Computed values

gaseous SeCl(NHMe), name: chloro(methylamido)selenium by ωB97M-V//ωB97X-D3(BJ) => nitrogen 2p content of the orbital containing the added electron in the fragmented negative ion 33 %, selenium 4p content of the orbital containing the added electron in the fragmented negative ion 32 %, chlorine 3p content of the orbital containing the added electron in the fragmented negative ion 30 %, rms radius of the added electron's orbital after fragmentation of the anion 2.4 Å